We ran PBEsol ΔSCF on r2SCAN+rVV10 geometries on a surface Mo atom (bonded to 10 Mo, and to C of the adsorbate; level with the adsorbate-free surface's top heavy atom; one of 2 alike) beside the adsorbed product of the step ZnEt2 → ZnEt* + Et* on clean Mo(110) (surface coverage 0.89 nm⁻²) (remark: its lab check passed, but had no case like this; the product may have lower forms) and found that its Mo 3d5/2 XPS peak position on a Fermi-referenced binding-energy scale calibrated with one measured line is 227.73 eV and its Mo 3d5/2 binding energy shift relative to the substrate peak is -0.16 eV.